Relaxed structures from a DFT study of the aqueous equilibrium [Mo(H2O)6]³⁺ + C2H3O2⁻ ⇌ [Mo(C2H3O2)(H2O)5]²⁺ + H2O; ligand, in any protonation state: acetate

They can include metastable forms and fragments. Learned potentials proposed many of the starting structures.

A dissolved species (2 C, 13 H, 1 Mo and 7 O atoms, charge +2, quartet), relaxed in B3LYP-D4 in a continuum of water:
23
pbc="F F F"
Mo 0.033 0.847 0.023
O -0.276 -1.118 0.542
C 0.124 -2.218 -0.016
C -0.305 -3.485 0.673
O 0.82 -2.244 -1.052
H 0.114 -3.499 1.691
H 0.033 -4.369 0.12
H -1.401 -3.495 0.77
O 0.37 2.936 -0.462
O 1.146 0.218 -1.674
O -1.814 0.864 -1.069
O -1.058 1.459 1.786
O 1.828 0.872 1.205
H -0.618 2.07 2.402
H 1.114 -0.8 -1.617
H -1.907 1.5 -1.801
H 0.638 3.161 -1.37
H 2.208 0.01 1.448
H 0.798 0.478 -2.544
H -0.304 3.587 -0.202
H 2.567 1.421 0.887
H -1.962 1.796 1.66
H -2.145 0.01 -1.4

A dissolved species (2 C, 13 H, 1 Mo and 7 O atoms, charge +2, quartet), relaxed in B3LYP-D4 in a continuum of water:
23
pbc="F F F"
Mo 0.147 0.833 -0.052
O 0.099 -1.157 0.462
C -0.682 -2.115 0.069
C -0.415 -3.462 0.681
O -1.598 -1.949 -0.765
H 0.604 -3.783 0.412
H -1.142 -4.205 0.333
H -0.452 -3.38 1.778
O 0.259 2.93 -0.607
O 1.594 0.414 -1.583
O -1.489 0.533 -1.373
O -1.288 1.287 1.483
O 1.718 1.112 1.402
H -0.978 1.798 2.251
H 1.857 -0.519 -1.677
H -1.676 -0.467 -1.296
H 1.129 3.311 -0.82
H 2.176 0.313 1.717
H 1.4 0.734 -2.483
H -0.19 3.575 -0.032
H 2.41 1.768 1.203
H -2.132 1.684 1.206
H -1.353 0.745 -2.312

A dissolved species (2 C, 13 H, 1 Mo and 7 O atoms, charge +2, quartet), relaxed in B3LYP-D4 in a continuum of water:
23
pbc="F F F"
Mo -0.779 0.077 -0.257
O 1.194 -0.37 0.103
C 1.965 -0.065 1.1
C 3.372 -0.589 1.014
O 1.582 0.615 2.074
H 3.845 -0.211 0.094
H 3.346 -1.688 0.94
H 3.96 -0.287 1.889
O -0.15 1.822 -1.341
O -1.401 -1.632 0.889
O -0.697 -1.172 -2.016
O -0.86 1.185 1.552
O -2.841 0.591 -0.722
H 0.155 -1.233 -2.484
H -0.686 2.119 -2.098
H -1.721 -2.412 0.403
H -1.062 2.133 1.477
H -3.134 0.518 -1.647
H -1.38 -1.045 -2.698
H -2.03 -1.48 1.616
H -3.541 0.184 -0.181
H 0.779 1.849 -1.631
H 0.084 1.094 1.927

A dissolved species (2 C, 13 H, 1 Mo and 7 O atoms, charge +2, quartet), relaxed in B3LYP-D4 in a continuum of water:
23
pbc="F F F"
Mo 0.166 0.788 -0.018
O 0.095 -1.205 0.495
C -0.698 -2.152 0.105
C -0.448 -3.502 0.719
O -1.615 -1.975 -0.725
H -1.165 -4.244 0.348
H -0.521 -3.423 1.815
H 0.579 -3.823 0.482
O 0.33 2.905 -0.473
O 1.521 0.341 -1.625
O -1.492 0.507 -1.311
O -1.219 1.234 1.567
O 1.8 1.031 1.365
H -0.88 1.73 2.334
H 2.447 0.626 -1.526
H -1.375 0.732 -2.25
H 0.649 3.155 -1.358
H 2.366 0.259 1.54
H 1.249 0.588 -2.526
H -0.434 3.477 -0.283
H 2.393 1.794 1.247
H -2.063 1.651 1.319
H -1.685 -0.493 -1.241

A dissolved species with 12 outer waters (2 C, 37 H, 1 Mo and 19 O atoms, charge +2, quartet), relaxed in B3LYP-D4 in a continuum of water:
59
pbc="F F F"
Mo -0.674 -0.499 0.025
O -1.055 -2.446 0.718
C -1.922 -3.318 0.302
C -1.789 -4.704 0.875
O -2.829 -3.043 -0.509
H -0.739 -5.029 0.842
H -2.428 -5.413 0.335
H -2.093 -4.678 1.934
O -0.301 1.491 -0.719
O 0.156 -1.403 -1.72
O -2.58 -0.499 -0.952
O -1.592 0.277 1.806
O 1.28 -0.458 0.89
H -1.153 1.073 2.22
H 0.907 -2.049 -1.559
H -2.856 -1.467 -0.899
H 0.617 1.887 -0.609
H 1.718 -1.291 1.232
H 0.386 -0.776 -2.447
H -0.936 2.184 -0.38
H 1.57 0.322 1.438
H -2.52 0.584 1.608
H -2.575 -0.241 -1.926
O -0.51 2.538 2.719
H 0.461 2.392 2.591
H -0.634 2.797 3.644
O 2.003 1.835 2.053
H 2.193 2.249 1.171
H 2.807 1.923 2.586
O -1.922 3.253 0.463
H -1.45 3.21 1.328
H -1.925 4.186 0.199
O 1.977 -3.21 -1.106
H 2.84 -3.094 -1.534
H 2.154 -3.113 -0.142
O -2.516 0.124 -3.513
H -3.045 0.906 -3.735
H -1.579 0.392 -3.655
O 3.107 0.078 -1.305
H 2.476 -0.257 -0.635
H 2.702 -0.155 -2.154
O 2.331 -2.76 1.629
H 3.19 -2.779 2.077
H 1.644 -2.993 2.308
O 0.136 -3.067 3.147
H -0.365 -2.803 2.341
H 0.056 -2.314 3.751
O 2.129 2.51 -0.526
H 2.308 3.326 -1.053
H 2.634 1.768 -0.938
O -3.895 1.273 0.82
H -3.696 0.695 0.056
H -3.396 2.096 0.628
O 2.552 4.77 -2.012
H 2.108 5.549 -1.64
H 3.485 5.031 -2.076
O 0.173 0.708 -3.397
H 0.079 1.279 -2.607
H 0.796 1.155 -3.989

A dissolved species with 12 outer waters (2 C, 37 H, 1 Mo and 19 O atoms, charge +2, quartet), relaxed in B3LYP-D4 in a continuum of water:
59
pbc="F F F"
Mo -0.48 -0.413 0.41
O -0.489 -2.467 0.859
C -1.206 -3.429 0.366
C -0.865 -4.81 0.863
O -2.114 -3.245 -0.468
H 0.166 -5.054 0.564
H -1.555 -5.559 0.455
H -0.898 -4.825 1.963
O -0.412 1.692 -0.056
O 0.794 -0.925 -1.22
O -2.187 -0.66 -0.847
O -1.787 -0.084 2.066
O 1.196 -0.081 1.744
H -1.404 0.527 2.756
H 1.712 -1.238 -0.976
H -2.32 -1.654 -0.882
H 0.432 2.021 -0.486
H 1.575 -0.945 2.056
H 0.867 -0.317 -2.006
H -0.625 2.335 0.681
H 1.962 0.391 1.313
H -2.693 0.249 1.793
H -2.084 -0.298 -1.785
O 1.832 2.432 -1.249
H 2.501 1.943 -0.705
H 2.095 3.365 -1.246
O -0.375 1.535 3.638
H 0.401 1.147 3.191
H -0.597 2.33 3.102
O -3.631 3.36 0.623
H -4.328 4.034 0.643
H -3.302 3.325 -0.308
O -2.345 2.858 -1.754
H -1.96 3.639 -2.18
H -1.616 2.473 -1.216
O 1.976 -2.628 2.012
H 2.146 -3.187 2.784
H 1.069 -2.844 1.695
O 3.177 -1.725 -0.349
H 2.933 -2.198 0.476
H 3.762 -2.327 -0.871
O -4.062 0.64 0.95
H -4.013 1.618 0.836
H -3.685 0.269 0.129
O -1.897 0.488 -3.19
H -0.927 0.594 -3.305
H -2.191 1.374 -2.884
O 0.891 0.824 -3.226
H 1.303 1.536 -2.68
H 1.492 0.661 -3.968
O -1.17 3.449 1.802
H -0.772 4.329 1.718
H -2.106 3.541 1.494
O 4.791 -3.398 -1.791
H 5.679 -3.037 -1.945
H 4.45 -3.592 -2.679
O 3.307 0.866 0.383
H 4.108 1.144 0.851
H 3.475 -0.054 0.053
